DFT results

| formula | system | theory | remark | molecular adsorption energy (negative if bound) [eV] |
|---|---|---|---|---|
| amorphous Al2O3 surface bearing 7.2 OH groups per nm² | MoCl5 adsorbed on a full inhibitor layer of 1,3-diisopropylimidazol-2-ylidene (bound by IiPr → IiPr*; 0.9 per nm²), supercell area of 1.11 nm² | r²SCAN+rVV10 | not checked against measurements; one patch of a glass that a learned potential made; the slab has a lower form | -2.08 |
| amorphous SiO2 surface bearing 4.1 OH groups per nm² | butyltrihydroxysilane adsorbed, supercell area of 1.45 nm² | optB88-vdW//r²SCAN+rVV10 | not checked against measurements; one patch of a glass that a learned potential made; the slab has a lower form | -1.59 |
| clean Cu(111) | tricarbonyl(2,3-dimethylbutadiene)ruthenium adsorbed on a full inhibitor layer of butanethiol (bound by BuSH → C4H9S* + ½ H2; 6.1 per nm²), supercell area of 1.48 nm² | rev-vdW-DF2//r²SCAN+rVV10 | not checked against measurements | -0.38 |
| amorphous Si3N4 with 4.3 NH2 and 4.3 NH per nm² | tris(tert-butoxy)(hydroxy)silane adsorbed, 1.16 nm² cell | HSE06-D3(BJ)//r²SCAN+rVV10 | not checked against measurements; crowded by its periodic images; one patch of a glass that a learned potential made; the slab has a lower form | -1.58 |
| clean Ru(0001) | H2O adsorbed on a full inhibitor layer of trimethoxy(propyl)silane (bound by Si(nPr)(OMe)3 → SiC6H15O3* + ½ H2; 1.9 per nm²), supercell area of 1.57 nm² | rev-vdW-DF2//r²SCAN+rVV10 | r2SCAN+rVV10 missed its lab check on layers' densities and losses | -0.27 |
| TiN (100), bare | tetrakis(dimethylamido)hafnium adsorbed on a full inhibitor layer of aniline (bound by aniline → C6H6N* + ½ H2; 4.5 per nm²), less one molecule per cell,, supercell area of 1.78 nm² | optB88-vdW//r²SCAN+rVV10 | not checked against measurements | -0.90 |
| clean W(110) | MoCl5 adsorbed on a full inhibitor layer of benzaldehyde (bound by benzaldehyde → C7H5O* + ½ H2; 2.0 per nm²), supercell area of 1.48 nm² | optB88-vdW//r²SCAN+rVV10 | not checked against measurements | -1.92 |
| amorphous HfO2 with 6.7 OH per nm² | ethanethiol adsorbed, 1.19 nm² cell | rev-vdW-DF2//r²SCAN+rVV10 | not checked against measurements; one patch of a glass that a learned potential made | -0.81 |
| amorphous WO3 with 4.1 OH per nm² (a model of tungsten's native oxide) | tris(acetylacetonato)ruthenium adsorbed, 1.46 nm² cell | r²SCAN+rVV10 | not checked against measurements; one patch of a glass that a learned potential made | -1.48 |
| clean Mo(110) | Mo(CO)6 adsorbed on a full inhibitor layer of butyl(dimethylamino)dimethylsilane (bound by SiMe2(nBu)(NMe2) → SiC8H20N* + ½ H2; 2.0 per nm²), less one molecule per cell,, supercell area of 1.54 nm² | rev-vdW-DF2//r²SCAN+rVV10 | not checked against measurements | -0.38 |